Computed values

graphite (C) in P63/mmc (+1.2% biaxial strain in the (0001) plane) was studied in rev-vdW-DF2, where its strain normal to the (0001) plane equals 0.185 %.
Within DFT-PBEsol, NaTlO2 in R-3m (biaxially strained by -2% in the (0001) plane) is found to have a strain normal to the (0001) plane of 1.554 %.
δ′-NbN in P63/mmc (biaxially strained by -1.2% in the (0001) plane) was studied in DFT-PBEsol, where its strain normal to the (0001) plane equals 0.658 %.
Within DFT-PBEsol, InAl2N3 in P3m1 (-1.5% biaxial strain in the (0001) plane) is found to have a strain normal to the (0001) plane of 0.702 %.
wurtzite ZnS in P63mc (biaxially strained by -2% in the (0001) plane) was studied in DFT-PBEsol, where its strain normal to the (0001) plane equals 1.361 %.
CaMg2Sb2 in P-3m1 (biaxially strained by -1.5% in the (0001) plane) was studied in DFT-PBEsol, where its strain normal to the (0001) plane equals 1.001 %.
SrMg2Sb2 in P-3m1 (biaxially strained by -1% in the (0001) plane) was studied in DFT-PBEsol, where its strain normal to the (0001) plane equals 0.665 %.
KLaS2 in R-3m (+3% biaxial strain in the (0001) plane) was studied in DFT-PBEsol, where its strain normal to the (0001) plane equals -2.530 %.
Within DFT-r2SCAN, LaAuGe in P63mc (biaxially strained by -1.5% in the (0001) plane) is found to have a strain normal to the (0001) plane of 2.143 %.
GaAlO3 in R3m (biaxially strained by +0.5% in the (0001) plane) was studied in PBE+D3(BJ), where its strain normal to the (0001) plane equals -1.263 %.
Within DFT-PBEsol, AlBN2 in R3m (biaxially strained by -1.6% in the (0001) plane) is found to have a strain normal to the (0001) plane of 0.480 %.
Ti2AlN in P63/mmc (biaxially strained by +1% in the (0001) plane) was studied in DFT-PBEsol, where its strain normal to the (0001) plane equals -0.614 %.